First-principles data

## rock-salt dysprosium phosphide, CB electrons
HSE06 results
thermoelectric power at 600 K and a carrier density of 1e+18 cm⁻³: -10 μV/K
thermoelectric power at 600 K and a carrier density of 1e+19 cm⁻³: -10 μV/K
thermoelectric power at 600 K and a carrier density of 1e+20 cm⁻³: -13 μV/K
thermoelectric power at 600 K and a carrier density of 1e+21 cm⁻³: -29 μV/K

## HgZnTe₂ in Pmn2₁, CB electrons
HSE06+SOC results
thermoelectric power at 300 K and a carrier density of 1e+18 cm⁻³: -157 μV/K
thermoelectric power at 300 K and a carrier density of 1e+19 cm⁻³: -49 μV/K